First-principles data

- MgB4 (Pnma): r²SCAN crystallographic density Dx 2.53 g/cm3, signed distance to the hull of all other phases (positive above) -7 meV per atom, E_coh 5.47 eV/atom; vs measured: density = 2.495 g/cm³ (pycnometry)
- LiIn2AlSb2Te2 (P-4m2): r2SCAN+rVV10 crystallographic density Dx 4.92 g/cm3, E_coh 3.13 eV/atom
- Cu16Zn8InSn7Te7Se24Cl (Cm): HSEsol crystallographic density Dx 5.75 g/cm3
- Ge2SiO6 (P4_2/mnm): r²SCAN crystallographic density Dx 5.66 g/cm3, E_coh 5.43 eV/atom
- Na2GeO3 (Cmc21): r²SCAN crystallographic density Dx 3.37 g/cm3, signed distance to the hull of all other phases (positive above) -57 meV per atom, E_coh 4.36 eV/atom; vs measured: density = 3.31 g/cm³ (orthorhombic)
- K2PbCdSe4 (I-42m): r2SCAN+rVV10 crystallographic density Dx 5.24 g/cm3, signed distance to the hull of all other phases (positive above) 44 meV per atom, E_coh 3.02 eV/atom
- TlNdSe2 (R-3m): r²SCAN crystallographic density Dx 6.77 g/cm3, signed distance to the hull of all other phases (positive above) -33 meV per atom
- In2Ta4N5 (P-6m2): r2SCAN+rVV10 crystallographic density Dx 11.94 g/cm3, signed distance to the hull of all other phases (positive above) 125 meV per atom, E_coh 6.70 eV/atom, DOS at EF 0.30 per eV per atom
- Ir2ZnAl (Fm-3m): r²SCAN crystallographic density Dx 14.73 g/cm3, signed distance to the hull of all other phases (positive above) 8 meV per atom, E_coh 5.49 eV/atom, DOS at EF 0.22 per eV per atom
- CsBa7Bi3Se3 (R3): r2SCAN+rVV10 crystallographic density Dx 5.85 g/cm3, signed distance to the hull of all other phases (positive above) 60 meV per atom, E_coh 3.87 eV/atom
- MnAl30HfO48 (P1): r²SCAN crystallographic density Dx 4.42 g/cm3, signed distance to the hull of all other phases (positive above) 127 meV per atom, E_coh 6.34 eV/atom
- BaGaThTaN3 (Cmcm): r²SCAN crystallographic density Dx 8.85 g/cm3, signed distance to the hull of all other phases (positive above) -23 meV per atom, E_coh 6.12 eV/atom, DOS at EF 0.23 per eV per atom
- Pt13Ag13B (R3): r²SCAN crystallographic density Dx 15.30 g/cm3, signed distance to the hull of all other phases (positive above) 41 meV per atom, E_coh 4.40 eV/atom, DOS at EF 0.41 per eV per atom
- KGa2Mo6N9 (P-6): r²SCAN crystallographic density Dx 6.74 g/cm3, E_coh 5.14 eV/atom, DOS at EF 0.114 per eV per atom
- Mn3PtO4(OH)8 (P-1): r2SCAN+rVV10 crystallographic density Dx 4.96 g/cm3, signed distance to the hull of all other phases (positive above) 63 meV per atom, E_coh 4.22 eV/atom
- BaSr3HfSnO7S (C2/m): r²SCAN crystallographic density Dx 6.05 g/cm3, signed distance to the hull of all other phases (positive above) 22 meV per atom, E_coh 5.81 eV/atom
- PtSeI (Pmmn): rev-vdW-DF2 crystallographic density Dx 8.26 g/cm3, signed distance to the hull of all other phases (positive above) 32 meV per atom, DOS at EF 0.31 per eV per atom
- Pb2TeO6 (P312): r²SCAN crystallographic density Dx 7.66 g/cm3, signed distance to the hull of all other phases (positive above) -7 meV per atom, E_coh 3.90 eV/atom
- Sc3SiS2 (Immm): r²SCAN crystallographic density Dx 3.36 g/cm3, signed distance to the hull of all other phases (positive above) 10 meV per atom, E_coh 5.48 eV/atom, DOS at EF 0.29 per eV per atom
- AgBiF4 (I4_1/amd): r²SCAN crystallographic density Dx 7.18 g/cm3, signed distance to the hull of all other phases (positive above) 16 meV per atom, E_coh 3.54 eV/atom
- YZrRe3Os (R3m): r²SCAN crystallographic density Dx 14.43 g/cm3, E_coh 7.05 eV/atom, DOS at EF 0.88 per eV per atom
- ordered Ge0.5Si0.5O2 (P3_121): r²SCAN crystallographic density Dx 3.50 g/cm3, signed distance to the hull of all other phases (positive above) 49 meV per atom, E_coh 5.66 eV/atom
- Ba2CaAs4 (Fdd2): r2SCAN+rVV10 crystallographic density Dx 4.80 g/cm3, signed distance to the hull of all other phases (positive above) 38 meV per atom, E_coh 3.85 eV/atom
- MnIrP (Pnma): r²SCAN crystallographic density Dx 11.21 g/cm3, signed distance to the hull of all other phases (positive above) 15 meV per atom, E_coh 5.19 eV/atom, DOS at EF 0.41 per eV per atom
- Y7CuIr16O48 (P31m): r²SCAN crystallographic density Dx 8.50 g/cm3, signed distance to the hull of all other phases (positive above) 88 meV per atom, E_coh 5.46 eV/atom
- WRe5Ga6Si6 (Pmm2): r²SCAN crystallographic density Dx 11.45 g/cm3, signed distance to the hull of all other phases (positive above) 25 meV per atom, E_coh 5.32 eV/atom, DOS at EF 0.12 per eV per atom
- Ti2Ir3O10 (Cmmm): r²SCAN crystallographic density Dx 8.73 g/cm3, signed distance to the hull of all other phases (positive above) 27 meV per atom, E_coh 5.82 eV/atom, DOS at EF 0.30 per eV per atom
- Hg2Nb2O7 (Ima2): r²SCAN crystallographic density Dx 8.02 g/cm3, signed distance to the hull of all other phases (positive above) -13 meV per atom, E_coh 5.07 eV/atom
- Lu2Hf3 (P2/m): r²SCAN crystallographic density Dx 11.86 g/cm3, signed distance to the hull of all other phases (positive above) 42 meV per atom, E_coh 5.51 eV/atom, DOS at EF 0.78 per eV per atom
- HfNiAs (P63/mmc): r²SCAN crystallographic density Dx 10.72 g/cm3, signed distance to the hull of all other phases (positive above) 136 meV per atom, E_coh 5.39 eV/atom, DOS at EF 0.08 per eV per atom
- BiMgO3 (R3): r²SCAN crystallographic density Dx 7.41 g/cm3, signed distance to the hull of all other phases (positive above) 76 meV per atom, E_coh 4.28 eV/atom
- CrB-type LaGa (Cmcm): r²SCAN crystallographic density Dx 6.18 g/cm3, signed distance to the hull of all other phases (positive above) -14 meV per atom, E_coh 4.08 eV/atom, DOS at EF 0.65 per eV per atom